First-principles data

With r2SCAN, we obtain for Lu$_{2}$Ni$_{12}$As$_{7}$ (space group P$\bar{6}$) a mean Bader basin volume V$_{Bader}$ of Lu of 13.9 Å3, a mean Bader basin volume V$_{Bader}$ of Ni of 11.5 Å3 and a mean Bader basin volume V$_{Bader}$ of As of 16.4 Å3. Calculations on Y$_{5}$PtS$_{4}$ (space group I4/mmm) with r2SCAN yield a mean Bader basin volume V$_{Bader}$ of Y of 15.2 Å3, a mean Bader basin volume V$_{Bader}$ of Pt of 33.7 Å3 and a mean Bader basin volume V$_{Bader}$ of S of 27.4 Å3. Calculations on HgGe2S2 (space group R-3m) with r2SCAN+rVV10 yield a mean Bader basin volume V$_{Bader}$ of Hg of 34.2 Å3, a mean Bader basin volume V$_{Bader}$ of Ge of 15.8 Å3 and a mean Bader basin volume V$_{Bader}$ of S of 25.1 Å3. Calculations on SrTiSi$_{3}$O$_{9}$ (space group P$\bar{6}$c2) with r2SCAN yield a mean Bader basin volume V$_{Bader}$ of Sr of 19.1 Å3, a mean Bader basin volume V$_{Bader}$ of Ti of 6.7 Å3, a mean Bader basin volume V$_{Bader}$ of Si of 2.8 Å3 and a mean Bader basin volume V$_{Bader}$ of O of 15.9 Å3. Calculations on MgFe4(PO4)4 (space group P1) with r2SCAN+U yield a mean Bader basin volume V$_{Bader}$ of Mg of 5.5 Å3, a mean Bader basin volume V$_{Bader}$ of Fe of 11.1 Å3, a mean Bader basin volume V$_{Bader}$ of P of 2.8 Å3 and a mean Bader basin volume V$_{Bader}$ of O of 17.7 Å3. Calculations on CuNiPtO4 (space group Imma) with r2SCAN+U yield a mean Bader basin volume V$_{Bader}$ of Cu of 11.7 Å3, a mean Bader basin volume V$_{Bader}$ of Ni of 8.5 Å3, a mean Bader basin volume V$_{Bader}$ of Pt of 12.2 Å3 and a mean Bader basin volume V$_{Bader}$ of O of 11.1 Å3. Calculations on Ta$_{3}$Zn$_{3}$C (space group Fd$\bar{3}$m) with r2SCAN yield a mean Bader basin volume V$_{Bader}$ of Ta of 15.0 Å3, a mean Bader basin volume V$_{Bader}$ of Zn of 14.4 Å3 and a mean Bader basin volume V$_{Bader}$ of C of 11.1 Å3. With r2SCAN, we obtain for FrCm(SeO4)2 (space group P-3) a mean Bader basin volume V$_{Bader}$ of Fr of 42.4 Å3, a Bader basin volume averaged over Cm sites of 18.0 Å3, a mean Bader basin volume V$_{Bader}$ of Se of 8.6 Å3 and a mean Bader basin volume V$_{Bader}$ of O of 18.9 Å3. Calculations on CuHgInTe$_{3}$ (space group Cm) with r2SCAN+rVV10 yield a mean Bader basin volume V$_{Bader}$ of Cu of 17.3 Å3, a mean Bader basin volume V$_{Bader}$ of Hg of 29.4 Å3, a mean Bader basin volume V$_{Bader}$ of In of 24.9 Å3 and a mean Bader basin volume V$_{Bader}$ of Te of 38.9 Å3. With r2SCAN, we obtain for Sc$_{4}$Pd$_{3}$Sn (space group R$\bar{3}$m) a mean Bader basin volume V$_{Bader}$ of Sc of 11.4 Å3, a mean Bader basin volume V$_{Bader}$ of Pd of 26.1 Å3 and a mean Bader basin volume V$_{Bader}$ of Sn of 28.3 Å3. With r2SCAN, we obtain for Sr$_{2}$Ru$_{3}$B$_{5}$ (space group C2) a mean Bader basin volume V$_{Bader}$ of Sr of 18.1 Å3, a mean Bader basin volume V$_{Bader}$ of Ru of 18.5 Å3 and a mean Bader basin volume V$_{Bader}$ of B of 10.6 Å3. Calculations on Ba$_{2}$SrF$_{8}$ (space group C2/m) with r2SCAN yield a mean Bader basin volume V$_{Bader}$ of Ba of 22.6 Å3, a mean Bader basin volume V$_{Bader}$ of Sr of 16.1 Å3 and a mean Bader basin volume V$_{Bader}$ of F of 13.7 Å3. Calculations on TiPd$_{2}$Cu (space group P4/mmm) with r2SCAN yield a mean Bader basin volume V$_{Bader}$ of Ti of 9.5 Å3, a mean Bader basin volume V$_{Bader}$ of Pd of 17.9 Å3 and a mean Bader basin volume V$_{Bader}$ of Cu of 12.1 Å3. With r2SCAN, we obtain for LaMgAuSi$_{2}$ (space group I$\bar{4}$m2) a mean Bader basin volume V$_{Bader}$ of La of 22.2 Å3, a mean Bader basin volume V$_{Bader}$ of Mg of 5.9 Å3, a mean Bader basin volume V$_{Bader}$ of Au of 26.4 Å3 and a mean Bader basin volume V$_{Bader}$ of Si of 22.6 Å3. With r2SCAN, we obtain for Cu4In (space group I4/m) a mean Bader basin volume V$_{Bader}$ of Cu of 12.7 Å3 and a mean Bader basin volume V$_{Bader}$ of In of 16.0 Å3. Calculations on Cu$_{2}$SeF (space group C2/m) with r2SCAN yield a mean Bader basin volume V$_{Bader}$ of Cu of 12.0 Å3, a mean Bader basin volume V$_{Bader}$ of Se of 23.5 Å3 and a mean Bader basin volume V$_{Bader}$ of F of 12.3 Å3.